Computed values

WMoSi2C4 (space group P3m1) was studied in PET-OMat-S (machine-learned potential), where its lowest optical phonon at the zone centre (negative if imaginary) equals 60.04 cm⁻¹. Within HSE06 hybrid DFT, cubic NiAlIn (space group F-43m, #216) is found to have a volume of 17.3 Å³/atom. hexagonal Ti6Zn2C (space group P-62m, #189) was studied in HSE06 hybrid DFT (remark: without LO-TO splitting), where its highest zone-center phonon equals 627 cm-1. tetragonal ordered Ba0.75Sr0.25 (space group P4/mmm, #123) was studied in r2SCAN-L (remark: doubtful: it includes the strain energy of another functional's geometry), where its formation energy equals 0.00 eV/atom. Within optB88-vdW, TaTiVCu (space group Ama2) is found to have a formation energy of 0.04 eV/atom. orthorhombic ordered Ba0.5Sr0.5ZrO3 (space group Imm2, #44) was studied in HISS, where its lowest optical phonon at the zone centre (negative if imaginary) equals 10.56 cm⁻¹. Within SCAN, tetragonal Mg2NF (space group I41/amd, #141) is found to have a calculated smallest direct gap of 2.914 eV. tetragonal BaAu2B2 (space group I4/mmm, #139) was studied in r2SCAN meta-GGA, where its density equals 9.307 g/cm³, its mean distance to the nearest neighbour equals 2.516 Å, its lattice constant a equals 4.156 Å, its lattice constant c equals 11.42 Å and its mean distance from the Au site to its 4 nearest neighbours equals 2.262 Å.